Relaxed structures from a DFT study of interstitial Ta in Ge4SeS3 (P-1)

They can include metastable forms and reference structures, such as a clean host or a free molecule. Learned potentials proposed many of the starting structures, and made any amorphous part.

A periodic cell (Ge32S24Se8Ta, charge -2, net moment 1 μB), relaxed in DD-RSH-CAM with forces of up to 0.14 eV/Å left:
65
Lattice="2.3529 -11.3034 -0.0003 -11.5463 -0.0593 -0.0006 -3.515 2.8268 -10.6645" pbc="T T T"
Ge -5.699 1.612 -10.453
Ge -8.446 -1.856 -10.416
Ge -1.098 -7.312 -9.375
Ge -4.621 -4.549 -9.423
Ge -2.331 -1.665 -9.432
Ge -6.609 -7.839 -9.3
Ge -10.328 -4.572 -9.34
Ta -6.576 -0.52 -9.286
S -3.47 -7.636 -9.162
S -6.929 -4.973 -9.154
Ge -11.347 0.847 -9.195
S -9.058 -8.033 -9.062
S -10.521 -2.213 -9.082
S -13.931 0.647 -9.08
S -12.691 -4.993 -9.038
S -4.688 -2.129 -8.959
S -8.544 0.997 -8.854
S -5.349 0.572 -7.184
Se -7.571 -1.895 -7.128
S -9.725 -5.027 -7.032
S -3.984 -4.999 -7.004
Se -0.571 -7.754 -6.905
Ge -7.36 -4.487 -6.881
Se -1.803 -2.104 -6.88
Se -6.398 -7.619 -6.756
S -11.138 0.608 -6.801
Ge -2.978 0.971 -6.797
Ge -9.549 -7.441 -6.733
Ge -3.858 -7.388 -6.715
Ge -1.651 -4.618 -6.683
Ge -10.827 -1.797 -6.671
Ge -8.719 1.073 -6.52
Ge -5.167 -1.671 -6.43
Ge -4.041 -9.608 -4.018
Ge -8.723 -1.187 -3.973
Ge -9.797 -9.564 -3.891
Ge -1.918 -6.694 -3.887
Ge -11.095 -3.858 -3.894
Ge -3.007 -1.104 -3.865
Ge -7.59 -6.859 -3.849
Ge -5.303 -3.931 -3.788
Se -6.153 -0.873 -3.848
S -1.677 -9.087 -3.674
Se -10.956 -6.384 -3.684
S -8.716 -3.606 -3.672
S -7.426 -9.253 -3.523
Se -5.114 -6.422 -3.498
Se -12.055 -0.774 -3.544
S -2.955 -3.469 -3.279
S -4.322 -9.641 -1.645
S 1.205 -9.117 -1.553
S -8.695 -0.928 -1.6
S -3.565 -0.461 -1.593
S -8.074 -6.385 -1.523
S -2.277 -6.312 -1.46
S -5.98 -3.461 -1.514
S 0.002 -3.444 -1.481
Ge -1.219 -9.359 -1.3
Ge -8.34 -3.966 -1.275
Ge -6.697 -9.862 -1.206
Ge -10.432 -6.783 -1.19
Ge -6.264 -0.738 -1.247
Ge -2.279 -3.992 -1.045
Ge -11.482 -1.023 -1.023
Ge -4.691 -6.941 -0.938

A periodic cell (Ge32S24Se8Ta, charge +1, net moment 2 μB), relaxed in DD-RSH-CAM with forces of up to 0.12 eV/Å left:
65
Lattice="2.3529 -11.3034 -0.0003 -11.5463 -0.0593 -0.0006 -3.515 2.8268 -10.6645" pbc="T T T"
Ge -12.709 -7.433 -9.889
Ge -4.722 -4.476 -9.488
Ge -6.86 -7.441 -9.392
Ge -10.37 -4.618 -9.389
Ge -8.065 -1.765 -9.413
Ge -2.283 -1.789 -9.36
Ge -11.505 1.004 -9.358
S -12.836 -5.073 -9.304
Ge -5.71 1.111 -9.334
S -3.447 -7.705 -9.207
S -9.23 -7.875 -9.066
S -7.052 -5.012 -9.119
S -10.445 -2.204 -9.111
S -4.7 -2.075 -9.133
S -8.106 0.651 -9.07
S -13.888 0.578 -9.05
Ta -2.85 -5.88 -7.586
Se -0.736 -7.645 -7.16
S -9.92 -4.981 -7.037
S -10.958 0.587 -7.02
S -5.254 0.75 -6.995
S -4.533 -4.594 -6.865
Se -7.549 -2.171 -6.917
Se -6.451 -7.87 -6.838
Se -1.742 -2.116 -6.81
Ge -9.776 -7.355 -6.716
Ge -7.502 -4.702 -6.726
Ge -10.792 -1.803 -6.724
Ge -5.038 -1.702 -6.736
Ge -8.611 0.918 -6.691
Ge -2.91 1.127 -6.707
Ge -4.202 -7.482 -5.819
Ge -1.628 -4.399 -5.642
Ge -9.869 -9.598 -4.057
Ge -11.01 -3.899 -4.055
Ge -4.089 -9.553 -3.971
Ge -7.785 -6.819 -3.954
Ge -8.778 -1.287 -3.985
Ge -3.078 -1.028 -4.003
Ge -5.562 -3.705 -3.95
Ge -1.841 -6.738 -3.817
Se -12.096 -0.814 -3.783
Se -6.272 -0.783 -3.756
S -7.512 -9.226 -3.701
S -1.745 -9.146 -3.669
Se -10.899 -6.437 -3.729
Se -5.25 -6.292 -3.738
S -3.063 -3.465 -3.714
S -8.44 -3.653 -3.63
S 1.178 -9.198 -1.662
S -0.058 -3.551 -1.687
S -4.594 -9.171 -1.632
S -8.015 -6.426 -1.566
S -9.215 -0.767 -1.63
S -3.446 -0.679 -1.608
S -2.329 -6.304 -1.499
S -5.722 -3.544 -1.549
Ge -6.985 -9.644 -1.372
Ge -1.2 -9.587 -1.298
Ge -8.136 -3.97 -1.274
Ge -2.432 -3.855 -1.33
Ge -11.59 -1.217 -1.319
Ge -10.376 -6.844 -1.19
Ge -4.693 -6.788 -1.201
Ge -5.807 -1.122 -1.227

A periodic cell (Ge32S24Se8Ta, charge -1), relaxed in DD-RSH-CAM with forces of up to 0.15 eV/Å left:
65
Lattice="2.3529 -11.3034 -0.0003 -11.5463 -0.0593 -0.0006 -3.515 2.8268 -10.6645" pbc="T T T"
Ge -5.654 1.618 -10.407
Ge -8.487 -1.958 -10.348
Ge -2.358 -1.663 -9.5
Ge -1.118 -7.338 -9.377
Ge -4.658 -4.584 -9.428
Ge -6.648 -7.796 -9.321
Ge -10.348 -4.609 -9.335
Ta -6.592 -0.543 -9.252
S -3.496 -7.644 -9.161
S -6.971 -5.012 -9.164
Ge -11.386 0.848 -9.227
S -9.09 -8.033 -9.081
S -12.71 -5.023 -9.051
S -10.542 -2.24 -9.095
S -4.743 -2.115 -9.064
S -13.963 0.646 -9.121
S -8.567 0.987 -8.927
Se -7.623 -1.917 -7.163
S -5.414 0.586 -7.228
S -9.754 -5.046 -7.025
S -4.027 -5.002 -7.025
Se -0.601 -7.779 -6.911
Ge -7.39 -4.535 -6.879
Se -1.849 -2.116 -6.938
Se -6.434 -7.643 -6.78
S -11.189 0.607 -6.835
Ge -2.999 0.956 -6.83
Ge -9.579 -7.467 -6.738
Ge -3.902 -7.395 -6.704
Ge -1.69 -4.625 -6.703
Ge -10.886 -1.791 -6.668
Ge -8.765 1.045 -6.582
Ge -5.244 -1.648 -6.472
Ge -4.023 -9.658 -4.044
Ge -8.721 -1.228 -3.986
Ge -9.787 -9.597 -3.905
Ge -7.599 -6.886 -3.868
Ge -1.928 -6.734 -3.89
Ge -11.103 -3.898 -3.895
Se -6.134 -0.929 -3.873
Ge -5.285 -3.975 -3.772
Ge -2.972 -1.127 -3.845
S -1.669 -9.129 -3.676
Se -10.969 -6.417 -3.677
S -8.724 -3.64 -3.663
S -7.418 -9.278 -3.556
Se -12.025 -0.805 -3.553
Se -5.119 -6.466 -3.515
S -2.932 -3.505 -3.304
S -4.31 -9.678 -1.677
S 1.219 -9.16 -1.559
S -8.694 -0.949 -1.626
S -3.543 -0.524 -1.56
S -8.072 -6.418 -1.531
S -5.938 -3.515 -1.482
S -0.014 -3.468 -1.462
S -2.317 -6.328 -1.448
Ge -1.194 -9.409 -1.303
Ge -8.311 -4.008 -1.267
Ge -6.251 -0.781 -1.259
Ge -6.688 -9.875 -1.24
Ge -10.423 -6.826 -1.191
Ge -2.27 -4.02 -1.081
Ge -11.439 -1.028 -0.997
Ge -4.718 -7.018 -0.941

A periodic cell (Ge32S24Se8Ta, charge -1, net moment 2 μB), relaxed in DD-RSH-CAM:
65
Lattice="2.3529 -11.3034 -0.0003 -11.5463 -0.0593 -0.0006 -3.515 2.8268 -10.6645" pbc="T T T"
Ge -8.503 -1.901 -10.409
Ge -5.696 1.625 -10.445
Ge -2.36 -1.664 -9.468
Ge -1.111 -7.343 -9.379
Ge -4.644 -4.579 -9.444
Ge -6.669 -7.814 -9.315
Ge -10.331 -4.652 -9.347
Ta -6.578 -0.537 -9.28
S -3.493 -7.671 -9.187
S -6.959 -5.005 -9.167
Ge -11.388 0.854 -9.218
S -9.111 -8.034 -9.074
S -12.705 -5.024 -9.061
S -10.49 -2.27 -9.139
S -13.957 0.651 -9.099
S -4.682 -2.159 -8.947
S -8.528 0.975 -8.882
S -5.377 0.554 -7.175
Se -7.565 -1.948 -7.129
S -9.746 -5.052 -7.03
S -4 -5.031 -7.036
Se -0.616 -7.779 -6.913
Ge -7.373 -4.54 -6.879
Se -1.776 -2.136 -6.934
Se -6.432 -7.646 -6.776
S -11.146 0.596 -6.826
Ge -3.007 0.955 -6.799
Ge -9.591 -7.469 -6.736
Ge -3.893 -7.418 -6.717
Ge -1.66 -4.648 -6.704
Ge -10.815 -1.791 -6.682
Ge -8.727 1.059 -6.548
Ge -5.175 -1.692 -6.409
Ge -4.045 -9.639 -4.03
Ge -8.728 -1.219 -3.985
Ge -9.784 -9.603 -3.921
Ge -7.608 -6.907 -3.87
Ge -1.943 -6.72 -3.894
Ge -11.13 -3.886 -3.895
Ge -2.998 -1.108 -3.863
Se -6.155 -0.905 -3.853
Ge -5.323 -3.954 -3.798
S -1.682 -9.108 -3.681
Se -10.989 -6.404 -3.672
S -8.746 -3.639 -3.679
S -7.415 -9.295 -3.551
Se -5.137 -6.444 -3.522
Se -12.05 -0.807 -3.549
S -2.968 -3.488 -3.311
S -4.328 -9.662 -1.656
S 1.213 -9.156 -1.576
S -8.708 -0.951 -1.611
S -3.564 -0.481 -1.581
S -8.079 -6.43 -1.541
S -2.327 -6.332 -1.453
S -6.004 -3.493 -1.514
S -0.03 -3.458 -1.468
Ge -1.2 -9.389 -1.319
Ge -8.347 -4.014 -1.298
Ge -6.282 -0.763 -1.257
Ge -6.7 -9.879 -1.23
Ge -10.42 -6.835 -1.186
Ge -2.273 -4.025 -1.104
Ge -4.719 -6.967 -0.96
Ge -11.478 -1.017 -1.003

A periodic cell (Ge32S24Se8Ta, net moment 3 μB), relaxed in DD-RSH-CAM with forces of up to 0.11 eV/Å left:
65
Lattice="2.3529 -11.3034 -0.0003 -11.5463 -0.0593 -0.0006 -3.515 2.8268 -10.6645" pbc="T T T"
Ge -8.545 -1.846 -10.374
Ge -5.687 1.592 -10.448
Ge -1.088 -7.393 -9.366
Ge -10.297 -4.723 -9.376
Ge -4.567 -4.654 -9.371
Ge -2.309 -1.712 -9.414
Ge -6.737 -7.631 -9.312
Ta -6.513 -0.593 -9.258
S -3.482 -7.701 -9.195
S -10.484 -2.328 -9.169
Ge -11.427 0.879 -9.227
S -9.152 -7.996 -9.051
S -12.667 -5.068 -9.078
S -6.913 -5.041 -9.12
S -13.923 0.613 -9.077
S -4.631 -2.234 -8.89
S -8.463 0.912 -8.937
S -5.341 0.507 -7.187
Se -7.536 -2.005 -7.116
S -9.726 -5.067 -7.048
S -3.946 -5.092 -7.01
Se -0.621 -7.81 -6.883
Se -1.735 -2.173 -6.919
S -11.114 0.575 -6.858
Se -6.417 -7.7 -6.784
Ge -3.87 -7.5 -6.752
Ge -7.351 -4.58 -6.818
Ge -2.975 0.923 -6.78
Ge -9.602 -7.475 -6.706
Ge -1.595 -4.696 -6.716
Ge -10.778 -1.808 -6.678
Ge -8.692 1.009 -6.617
Ge -5.149 -1.722 -6.394
Ge -4.108 -9.53 -3.99
Ge -1.893 -6.741 -3.974
Ge -8.779 -1.167 -3.963
Ge -9.838 -9.6 -3.945
Ge -7.665 -6.886 -3.878
Ge -11.124 -3.884 -3.921
Ge -5.333 -3.872 -3.782
Ge -3.048 -1.095 -3.848
Se -6.224 -0.78 -3.824
S -1.727 -9.125 -3.666
Se -10.957 -6.409 -3.679
S -8.747 -3.597 -3.667
S -7.469 -9.28 -3.559
Se -5.16 -6.386 -3.567
Se -12.096 -0.806 -3.586
S -2.99 -3.478 -3.289
S -4.47 -9.402 -1.582
S 1.186 -9.174 -1.586
S -8.721 -0.894 -1.587
S -3.588 -0.499 -1.564
S -8.081 -6.397 -1.547
S -2.298 -6.356 -1.516
S -6.031 -3.409 -1.479
S -0.015 -3.445 -1.496
Ge -1.215 -9.399 -1.303
Ge -8.396 -3.979 -1.289
Ge -6.851 -9.852 -1.222
Ge -10.422 -6.847 -1.183
Ge -6.276 -0.759 -1.238
Ge -4.636 -6.884 -1.146
Ge -2.237 -4.039 -1.107
Ge -11.509 -0.999 -1.075

A periodic cell (Ge32S24Se8Ta, charge +2, net moment 1 μB), relaxed in DD-RSH-CAM:
65
Lattice="2.3529 -11.3034 -0.0003 -11.5463 -0.0593 -0.0006 -3.515 2.8268 -10.6645" pbc="T T T"
Ge -1.529 -7.582 -10.325
Ge -10.124 -4.164 -10.285
Ge -6.828 -7.455 -9.458
Ge -7.958 -1.777 -9.408
Ge -11.427 0.933 -9.361
Ge -5.66 0.912 -9.364
Ta -10.97 -6.476 -9.251
Ge -4.625 -4.575 -9.317
Ge -2.321 -1.668 -9.332
S -3.51 -7.98 -9.249
S -10.359 -2.112 -9.214
S -6.999 -5.03 -9.127
S -12.907 -4.907 -9.148
S -8.032 0.598 -9.095
S -13.858 0.67 -9.124
S -4.689 -2.145 -9.036
S -9.079 -8.024 -8.877
S -9.948 -5.179 -7.231
Se -0.567 -7.612 -7.112
Se -6.263 -7.852 -6.985
S -4.127 -4.989 -7.003
S -10.859 0.493 -7.006
S -5.144 0.68 -7.004
Se -7.579 -2.207 -6.909
Se -1.802 -2.016 -6.903
Ge -3.772 -7.389 -6.75
Ge -7.579 -4.793 -6.805
Ge -1.761 -4.554 -6.772
Ge -10.763 -1.914 -6.779
Ge -2.762 1.13 -6.777
Ge -5.042 -1.739 -6.659
Ge -8.503 0.922 -6.737
Ge -9.915 -7.21 -5.99
Ge -4.065 -9.54 -4.051
Ge -8.773 -1.223 -4.098
Ge -1.872 -6.725 -3.994
Ge -11.055 -3.887 -3.987
Ge -5.319 -3.866 -4.003
Ge -3.128 -1.079 -3.976
Ge -9.839 -9.533 -3.81
Ge -7.643 -6.832 -3.811
Se -5.146 -6.43 -3.752
S -1.72 -9.134 -3.674
Se -10.924 -6.391 -3.661
S -8.672 -3.6 -3.658
S -2.944 -3.477 -3.68
Se -6.302 -0.761 -3.745
Se -12.113 -0.741 -3.718
S -7.489 -9.203 -3.363
S -4.516 -9.194 -1.613
S -2.125 -6.3 -1.617
S -5.762 -3.565 -1.622
S -0.019 -3.424 -1.557
S -9.178 -0.791 -1.627
S -3.474 -0.691 -1.609
S 1.051 -9.142 -1.443
S -8.082 -6.295 -1.41
Ge -11.508 -1.176 -1.368
Ge -1.392 -9.598 -1.284
Ge -4.518 -6.746 -1.318
Ge -2.449 -3.884 -1.318
Ge -8.15 -3.806 -1.264
Ge -6.759 -9.773 -1.172
Ge -5.81 -1.165 -1.227
Ge 1.178 -6.738 -0.507

A periodic cell (Ge32S24Se8Ta, net moment 1 μB), relaxed in HSE06:
65
Lattice="2.3529 -11.3034 -0.0003 -11.5463 -0.0593 -0.0006 -3.515 2.8268 -10.6645" pbc="T T T"
Ge -7.322 -7.622 -10.376
Ge -4.475 -4.012 -10.421
Ge -1.163 -7.314 -9.459
Ge -2.276 -1.691 -9.363
Ge -5.808 1.031 -9.406
Ge -7.913 -2.018 -9.317
Ge -11.497 0.975 -9.33
Ta -5.378 -6.188 -9.242
Ge -10.248 -4.762 -9.235
S -4.663 -2.016 -9.176
S -9.308 -7.939 -9.135
S -12.767 -4.997 -9.1
S -10.333 -2.345 -9.062
S -13.872 0.624 -9.052
S -8.134 0.621 -9.138
S -3.533 -7.804 -9.013
S -7.306 -4.687 -8.949
S -4.225 -5.08 -7.203
Se -6.407 -7.616 -7.149
Se -0.62 -7.793 -6.95
S -10.921 0.599 -7.008
S -5.185 0.624 -7.032
S -9.97 -5.057 -6.862
Se -1.803 -2.14 -6.905
Ge -1.819 -4.697 -6.803
Se -7.614 -2.015 -6.798
Ge -8.55 1.079 -6.844
Ge -9.66 -7.441 -6.693
Ge -10.786 -1.817 -6.712
Ge -5.079 -1.773 -6.721
Ge -2.833 1.001 -6.712
Ge -7.561 -4.614 -6.616
Ge -4.056 -7.306 -6.418
Ge -7.559 -6.881 -3.977
Ge -5.223 -3.978 -3.996
Ge -9.933 -9.55 -3.894
Se -4.989 -6.548 -3.866
Ge -10.954 -3.946 -3.919
Ge -8.795 -1.246 -3.873
Ge -3.106 -1.075 -3.898
Ge -4.139 -9.586 -3.765
Ge -1.822 -6.735 -3.819
S -7.551 -9.294 -3.655
S -2.859 -3.463 -3.663
Se -12.161 -0.758 -3.663
Se -10.88 -6.45 -3.56
S -8.582 -3.638 -3.567
Se -6.323 -0.772 -3.545
S -1.779 -9.124 -3.319
S -7.546 -6.597 -1.622
S -5.5 -4.018 -1.636
S 0.048 -3.513 -1.578
S -4.78 -9.162 -1.479
S 1.145 -9.098 -1.469
S -2.384 -6.162 -1.536
S -9.246 -0.785 -1.542
S -3.524 -0.664 -1.455
Ge -7.136 -9.681 -1.28
Ge -7.881 -4.22 -1.251
Ge -2.356 -3.754 -1.314
Ge -5.106 -6.434 -1.249
Ge -11.587 -1.191 -1.192
Ge -1.081 -9.669 -1.142
Ge -10.292 -6.652 -1.031
Ge -5.908 -1.323 -1.03

A periodic cell (Ge32S24Se8Ta, atomic moments summing to 0.6 μB), relaxed in r2SCAN+rVV10:
65
Lattice="2.3529 -11.3034 -0.0003 -11.5463 -0.0593 -0.0006 -3.515 2.8268 -10.6645" pbc="T T T"
Ge -7.303 -7.621 -10.368
Ge -4.484 -4.024 -10.421
Ge -1.151 -7.328 -9.462
Ge -2.257 -1.705 -9.369
Ge -5.795 1.023 -9.407
Ge -7.9 -2.041 -9.323
Ge -11.481 0.966 -9.326
Ta -5.367 -6.187 -9.25
Ge -10.237 -4.771 -9.225
S -4.648 -2.025 -9.164
S -9.292 -7.945 -9.123
S -12.761 -5.012 -9.098
S -10.324 -2.348 -9.065
S -13.859 0.614 -9.055
S -8.121 0.612 -9.138
S -3.529 -7.803 -9.014
S -7.298 -4.696 -8.935
S -4.216 -5.078 -7.188
Se -6.397 -7.619 -7.14
S -10.917 0.589 -6.99
S -5.181 0.629 -7.012
Se -0.615 -7.791 -6.939
Se -1.788 -2.143 -6.899
S -9.974 -5.058 -6.841
Ge -1.809 -4.698 -6.792
Se -7.606 -2.013 -6.792
Ge -8.544 1.079 -6.836
Ge -9.654 -7.449 -6.669
Ge -10.772 -1.831 -6.706
Ge -5.072 -1.774 -6.701
Ge -2.826 1.004 -6.704
Ge -7.567 -4.605 -6.591
Ge -4.047 -7.309 -6.399
Ge -7.58 -6.873 -3.98
Ge -5.236 -3.971 -4.017
Ge -9.938 -9.55 -3.917
Se -5.003 -6.544 -3.866
Ge -10.979 -3.938 -3.928
Ge -8.811 -1.23 -3.881
Ge -3.117 -1.063 -3.915
Ge -4.147 -9.587 -3.785
Ge -1.829 -6.731 -3.844
S -7.551 -9.291 -3.671
S -2.866 -3.458 -3.676
Se -12.168 -0.756 -3.669
Se -10.884 -6.446 -3.567
S -8.601 -3.625 -3.582
Se -6.331 -0.777 -3.556
S -1.777 -9.124 -3.352
S -7.577 -6.584 -1.614
S -5.518 -3.989 -1.644
S 0.033 -3.507 -1.572
S -4.768 -9.141 -1.482
S 1.15 -9.107 -1.48
S -2.401 -6.173 -1.543
S -9.248 -0.78 -1.536
S -3.525 -0.68 -1.462
Ge -7.134 -9.673 -1.283
Ge -7.901 -4.197 -1.253
Ge -2.371 -3.75 -1.316
Ge -1.091 -9.672 -1.153
Ge -5.105 -6.426 -1.246
Ge -11.598 -1.179 -1.186
Ge -10.299 -6.664 -1.033
Ge -5.912 -1.315 -1.032

A periodic cell (Ge32S24Se8Ta, charge +2, atomic moments summing to 0.6 μB), relaxed in r2SCAN+rVV10 with forces of up to 0.18 eV/Å left:
65
Lattice="2.3529 -11.3034 -0.0003 -11.5463 -0.0593 -0.0006 -3.515 2.8268 -10.6645" pbc="T T T"
Ge -7.255 -7.552 -10.321
Ge -4.468 -4.181 -10.318
Ge -12.585 -7.505 -9.439
Ge -13.693 -1.828 -9.419
Ge -11.417 0.902 -9.358
Ge -5.647 0.963 -9.358
Ta -5.121 -6.421 -9.304
Ge -10.412 -4.621 -9.297
Ge -8.093 -1.719 -9.338
S -9.256 -7.978 -9.241
S -4.55 -2.123 -9.247
S -12.79 -5.086 -9.119
S -7.174 -4.883 -9.124
S -13.788 0.552 -9.096
S -8.072 0.685 -9.125
S -10.459 -2.178 -9.024
S -3.299 -7.982 -8.859
Se -6.312 -7.643 -7.179
S -4.194 -5.124 -7.229
Se -0.485 -7.847 -6.963
S -9.939 -5.03 -6.972
S -5.082 0.503 -7.011
S -10.9 0.651 -6.997
Se -1.797 -2.2 -6.919
Se -7.564 -2.064 -6.911
Ge -9.54 -7.433 -6.76
Ge -1.808 -4.774 -6.802
Ge -7.567 -4.603 -6.77
Ge -4.986 -1.92 -6.797
Ge -8.508 1.112 -6.784
Ge -10.813 -1.775 -6.656
Ge -2.72 0.93 -6.733
Ge -4.148 -7.172 -5.995
Ge -9.817 -9.567 -4.074
Ge -3.004 -1.183 -4.084
Ge -7.668 -6.746 -3.992
Ge -11.108 -3.895 -3.993
Ge -5.295 -3.857 -3.984
Ge -8.894 -1.075 -3.979
Ge -4.035 -9.493 -3.81
Ge -1.872 -6.807 -3.824
Se -12.076 -0.787 -3.756
S -7.465 -9.157 -3.69
Se -10.934 -6.459 -3.731
Se -5.178 -6.35 -3.656
S -2.908 -3.572 -3.662
S -8.73 -3.484 -3.687
Se -6.329 -0.692 -3.713
S -1.674 -9.173 -3.359
S 1.3 -9.204 -1.632
S -7.997 -6.314 -1.602
S -5.808 -3.46 -1.56
S 0.005 -3.51 -1.615
S -3.399 -0.768 -1.62
S -9.256 -0.689 -1.612
S -4.693 -9.157 -1.454
S -2.338 -6.265 -1.416
Ge -7.151 -9.592 -1.288
Ge -10.345 -6.835 -1.305
Ge -8.243 -3.878 -1.325
Ge -2.378 -3.761 -1.268
Ge -5.741 -1.123 -1.342
Ge -0.95 -9.742 -1.158
Ge -11.593 -1.164 -1.229
Ge -4.624 -6.766 -0.443
